Simulation summary

Crystal & System & Theory & Remark & Initial-state ΔBE(In 1s) vs. the In mean in the defect-free film [eV] & Initial-state ΔBE(In 1s) vs. the same atom without the defect [eV] \\
\hline
low-density a-InGaZnO4 model with ρ = 5.24 g·cm⁻³ & In atom (bonded to 5 O; to 6 O without the defect; 3.59 Å from the defect) at an O vacancy holding one H (charge +1; as H on metal; the missing O was bonded to 2 Ga and 1 Zn; nearest metals Ga at 1.8 Å, Ga at 2.1 Å, Zn at 2.7 Å, In at 3.6 Å and In at 3.9 Å) & r2SCAN & not checked against measurements; a learned potential made the glass; without the cell's charged background, about 0.2 eV higher per unit of positive charge; with the core hole its sign may differ & -0.38 & 0.02 \\